| Crystal | Space group | Functional | Result |
|---|---|---|---|
| tetragonal BiCrTiO6 | P42nm | r2SCAN+U | elastic constant (C11) 242 GPa; elastic constant (C12) 169 GPa; elastic constant (C13) 145 GPa; elastic constant (C33) 413 GPa; elastic constant (C44) 96.3 GPa; elastic constant (C66) 200 GPa |
| monoclinic Sr3Ag4Sn7 | C2/m | r²SCAN | states at the Fermi level 0.35 per eV per atom |
| hexagonal LaPd6Ga4 | P-6m2 | r²SCAN | resistivity times mean free path along worst axis 20.0 ×10⁻¹⁶ Ω m² |
| monoclinic Y2Pd2Cu | C2/m | r²SCAN | computed band gap 0.0 eV |
| tetragonal AmAsO4 | I41/a | r²SCAN | energy above hull 0.0 meV/atom; cohesive energy 5.08 eV/atom; density 8.40 g/cm³; formation energy with spin-orbit coupling -2.344 eV/atom |
| rhombohedral K3Ce3InSe8 | R-3m | r2SCAN+rVV10 | mean Bader basin volume (K) 22.1 Å³; mean Bader basin volume (Ce) 20.6 Å³; mean Bader basin volume (In) 17.6 Å³; mean Bader basin volume (Se) 39.6 Å³ |
| tetragonal Ti3Mn2Ir | P4/mmm | r²SCAN | absorption of a small sphere in water (400 to 700 nm) 8.7 μm²/μm³; absorption of a small sphere in water (700 to 1350 nm) 3.5 μm²/μm³ |
| orthorhombic CsBiZnTe3 | Cmcm | r2SCAN shifted to the HSE06 gap with spin–orbit coupling | computed onset above band gap 0.20 eV; onset of direct absorption at 10 per μm 1.31 eV; direct absorption at 589 nm 35 per μm; efficiency of an ideal solar cell 0.5 μm thick by direct absorption 15.2 % |